Calculated properties

- gas-phase dissociative electron attachment e⁻ + InMeF(dmp) → InF(dmp)⁻ + CH3, dmp: 3-dimethylaminopropyl: r²SCAN-D4//ωB97X-D3(BJ) (remark: not checked against measurements) thermochemical threshold energy at 0 K 1.09 eV
- alpha-cristobalite SiO$_{2}$ (101) surface, single silanol coverage 4.9 /nm², reaction O-SiMe3* + [AlMe2(OiPr)]2 → O-Al2Me3(OiPr)2* + SiMe4 (inhibitor's displacement; following O-H* + SiMe3(NMe2) → O-SiMe3* + HNMe2; the grafted Si is bonded to one O of the surface), 1.63 nm² supercell: r²SCAN+rVV10 Bader charge of the reacting Si atom at the transition state 2.92 e, Bader charge of the reacting Al atom at the transition state 2.47 e, Bader charge of the reacting C atom at the transition state -0.89 e
- interstitial molecular N$_{2}$ in amorphous indium zinc oxide (In:Zn = 1:1), site: beside a void, form at q = 0: N$_{2}$ molecule, metal bonds: none on either N, E$_{C}$ − E$_{F}$ = 0 eV, reference: N$_{2}$(g): HSE06 (relaxed in HSE06) (remark: a learned potential made the glass; not checked against measurements; without dispersion; one site in one model) formation energy (charge 0) 1.16 eV
- gaseous Se(NHMe)2, name: bis(methylamido)selenium: B2GP-PLYP-D3(BJ)//ωB97X-D3(BJ) (remark: not checked against measurements; the ion is at best metastable) adiabatic electron affinity (the anion is in loosely held pieces) -0.26 eV, anion vertical detachment energy (the anion is in loosely held pieces) 2.04 eV